TaNbRu₆ [P4/mmm, No. 123], neutral Vac_Ru (next to 4 Nb and 8 Ru), 32-atom simulation cell, with respect to the elemental phases by MACE-MPA-0 (machine-learned potential) -> defect formation energy 2.29 eV
GeSi₅N₈ [Pm, No. 6], neutral Vac_N (site 1 of 8), 28-atom simulation cell, with respect to the elemental phases by PBE (remark: doubtful: it includes the strain energy of another functional's geometry) -> defect formation energy 5.01 eV
W₄Se₅Te₃ [P1, No. 1], neutral Vac_Se (site 3 of 5), 24-atom simulation cell, with respect to the elemental phases by LDA (remark: doubtful: it includes the strain energy of another functional's geometry) -> defect formation energy 3.73 eV
Hf₇ZrCN₇ [P1, No. 1], neutral Vac_N (site 6 of 7), 32-atom simulation cell, with respect to the elemental phases by PET-OMat-S (machine-learned potential) -> defect formation energy 3.30 eV
LiB2C4 [Amm2], neutral C vacancy (site 1 of 3), 28-atom cell, from the pure elements by r2SCAN (remark: doubtful: it includes the strain energy of another functional's geometry) -> defect formation energy 2.11 eV
monoclinic SrC₂, neutral Srᵢ, Sr-rich environment, 24 atoms per supercell by r2SCAN -> defect formation energy 3.24 eV
GaAlAs₂ [C222, No. 21], neutral Cuᵢ, 24-atom simulation cell, with respect to the elemental phases by LDA (remark: doubtful: it includes the strain energy of another functional's geometry) -> defect formation energy 1.47 eV
InGa₃Se₃S [P3m1, No. 156], neutral S_Se (site 1 of 3), 32-atom simulation cell, with respect to the elemental phases by rVV10 (remark: doubtful: it includes the strain energy of another functional's geometry) -> defect formation energy -0.38 eV
Nb₂CO [P6̄m2, No. 187], neutral Bᵢ, 36-atom simulation cell, with respect to the elemental phases by PBE -> defect formation energy 1.20 eV
InGaSe₂ [P3̄m1, No. 164], neutral Hᵢ, 32-atom simulation cell, with respect to the elemental phases by SevenNet-l3i5+D3(BJ) (machine-learned potential) -> defect formation energy 0.51 eV
B2 TiOs, neutral Vac_Ti, Os-rich environment, 32 atoms per supercell by TPSS (remark: doubtful: it includes the strain energy of another functional's geometry) -> defect formation energy 3.63 eV
ScAl₅N₆ [Cm, No. 8], neutral Vac_N (site 1 of 6), 36-atom simulation cell, with respect to the elemental phases by r2SCAN (remark: doubtful: it includes the strain energy of another functional's geometry) -> defect formation energy 5.65 eV